With r²SCAN, we obtain for Se on the Te site (Se_{Te}) (next to 6 Te) in tetragonal PbTe3 in P4/nmm (1 of 24 replaced) (remark: doubtful) a substitutional energy of 0.1 eV.

Calculations on Cd on the Au site (Cd_{Au}) in tetragonal Cu2AuSbS4 in I-42m (1 of 4 replaced) with MS-PBEl (remark: doubtful: it includes the strain energy of another functional's geometry) yield a substitutional energy of -1.3 eV.

With r²SCAN, we obtain for Zn on the Mg site (Zn_{Mg}) (site 1 of 2) in rhombohedral RhMg2Sr in R3m (1 of 16 replaced) a substitutional energy of -0.4 eV.

With SevenNet-0 (machine-learned potential), we obtain for Cu on the Pt site (Cu_{Pt}) (next to 2 Mo, 6 Ni and 4 Pt) in orthorhombic Ni5Pt6Mo in Cmmm (1 of 18 replaced) a substitutional energy of 0.2 eV.

With r²SCAN, we obtain for Ga on the Hg site (Ga_{Hg}) in trigonal Zn3HgSe4 in P3m1 (1 of 4 replaced) a substitutional energy of 0.0 eV.

Calculations on Ge substituting for S (site 2 of 3) in ZrS3 in P21/m (1 in 24) with MS-PBEl (remark: doubtful: it includes the strain energy of another functional's geometry) yield a substitutional energy of 2.3 eV.

With GGA-PBEsol, we obtain for S substituting for Te in rock-salt PbTe in Fm-3m (1 in 16) a substitutional energy of -0.1 eV.

Calculations on Au on the Al site (Au_{Al}) in γ′-AlCu3 (1 of 8 replaced) with GGA-PBEsol yield a substitutional energy of 0.8 eV.

With GGA-PBEsol, we obtain for Ca on the K site (Ca_{K}) (site 4 of 4) in triclinic K4SnO4 (potassium orthostannate) in P-1 (1 of 16 replaced) a substitutional energy of -1.2 eV.

Calculations on Sn on the Ta site (Sn_{Ta}) (site 1 of 2) in rhombohedral TaTiC in R3m (1 of 8 replaced) with r²SCAN yield a substitutional energy of 2.8 eV.

With GGA-PBEsol, we obtain for Nb on the Hf site (Nb_{Hf}) in monoclinic Al5Cr2Hf in C2/m (1 of 4 replaced) (remark: doubtful: the cells may be in different spin or electronic states, so their differences needn't come from the stated change) a substitutional energy of 0.3 eV.

With r2SCAN+D3(BJ)-ATM, we obtain for Ru on the Ir site (Ru_{Ir}) in monoclinic IrCaO4 in P2_1/c (1 of 4 replaced) (remark: doubtful: it includes the strain energy of another functional's geometry) a substitutional energy of -0.7 eV.

With r2SCAN+SOC, we obtain for Mg on the Ti site (Mg_{Ti}) (12-fold site) in hexagonal Ga2CuTi6 in P-62m (1 of 18 replaced) (remark: doubtful: it includes the strain energy of another functional's geometry) a substitutional energy of 0.4 eV.

Calculations on Se on the P site (Se_{P}) (3-fold site) in monoclinic InCdCsP2 in C2/m (1 of 12 replaced) with DFT-LDA (remark: doubtful: it includes the strain energy of another functional's geometry) yield a substitutional energy of -0.7 eV.

With r2SCAN+SOC, we obtain for Zr substituting for Hf in Hf2TiTaN in P4/mmm (1 in 12) (remark: doubtful: it includes the strain energy of another functional's geometry) a substitutional energy of 0.0 eV.

Calculations on Mn substituting for As (4-fold site) in Cd2GeAs4 in Pnma (1 in 16) with HSE (remark: doubtful: it includes the strain energy of another functional's geometry) yield a substitutional energy of 2.2 eV.

With r2SCAN+D3(BJ), we obtain for Bi on the Se site (Bi_{Se}) (next to 3 Hf) in trigonal ZrHfSe2Te2 in P-3m1 (1 of 16 replaced) a substitutional energy of 2.8 eV.

With MS-B86bl, we obtain for Ge on the C site (Ge_{C}) (2-fold site) in monoclinic CsC2N5 in C2/c (1 of 8 replaced) (remark: doubtful: it includes the strain energy of another functional's geometry) a substitutional energy of 3.4 eV.

Calculations on Sc on the Zn site (Sc_{Zn}) in chalcopyrite zinc tin diphosphide (1 of 10 replaced) with BEEF-vdW (remark: doubtful: it includes the strain energy of another functional's geometry) yield a substitutional energy of -0.3 eV.

With r2SCAN-L, we obtain for Cd substituting for Sc in Ba2ScAgO4 in P4/mmm (1 in 4) (remark: doubtful: it includes the strain energy of another functional's geometry) a substitutional energy of 7.8 eV.

Calculations on O on the S site (O_{S}) in triclinic SiSSe in P-1 (1 of 12 replaced) with HSE06+D3(BJ) (remark: doubtful: it includes the strain energy of another functional's geometry) yield a substitutional energy of -2.2 eV.

Calculations on Bi substituting for Co in TiCoSi in P-62m (1 in 9) with PET-OMat-S (machine-learned potential) yield a substitutional energy of 4.1 eV.

With r2SCAN-L, we obtain for As on the Si site (As_{Si}) (next to 3 Co and 6 Zr) in monoclinic CoZrSi in P2_1/m (1 of 12 replaced) (remark: doubtful: it includes the strain energy of another functional's geometry) a substitutional energy of -0.4 eV.

Calculations on Zn on the Ti site (Zn_{Ti}) in tetragonal Ti2C (dititanium carbide) in I4_1/amd (1 of 16 replaced) with PET-MAD-S 1.6 (machine-learned potential) yield a substitutional energy of 2.3 eV.

With rVV10, we obtain for Bi on the Si site (Bi_{Si}) in trigonal SiSb4Te7 in P-3m1 (1 of 4 replaced) a substitutional energy of -0.4 eV.

With GGA-PBEsol, we obtain for Zr on the Hf site (Zr_{Hf}) in monoclinic HfGe2 (hafnium digermanide) in C2/c (1 of 10 replaced) a substitutional energy of -0.4 eV.

With r²SCAN, we obtain for Al substituting for Sn (next to 1 Ge and 3 Sn) in Sn5Ge7 in P3 (1 in 15) a substitutional energy of 0.1 eV.

Calculations on Sb on the Ge site (Sb_{Ge}) in monoclinic KGeH3 (germylpotassium) in Pm (1 of 6 replaced) with r²SCAN yield a substitutional energy of 1.8 eV.

Calculations on Ti on the Mn site (Ti_{Mn}) (6-fold site) in tetragonal NiMn5S8 in I-4m2 (1 of 10 replaced) with SevenNet-l3i5 (machine-learned potential) yield a substitutional energy of -2.1 eV.

Calculations on P on the Ge site (P_{Ge}) in orthorhombic MgSrGe in Pnma (1 of 8 replaced) with MACE-MPA-0 (machine-learned potential) yield a substitutional energy of -0.7 eV.

Calculations on Cl on the F site (Cl_{F}) in hexagonal LaSF (lanthanum sulfofluoride) in P-6m2 (1 of 18 replaced) with r2SCAN+rVV10 yield a substitutional energy of 4.0 eV.

With HSE, we obtain for C on the P site (C_{P}) (site 2 of 2) in triclinic Al3NPAs in P1 (1 of 8 replaced) (remark: doubtful: the cell isn't fully relaxed) a substitutional energy of 1.7 eV.